First-principles data

DFT-PBEsol predicts that TaNb2Mn3 in I4/mmm (I4/mmm order with 56% unlike pairs) has a formation energy of -0.20 eV/atom.

DFT-r2SCAN gives dicalcium germanide (Ca2Ge) in Fm-3m, #225 a density of 2.741 g/cm^3, an average nearest-neighbor distance ⟨d_NN⟩ of 3.109 Å, a cell parameter a of 7.180 Å and an average Ca-site bond length (4 nearest neighbors) of 3.109 Å.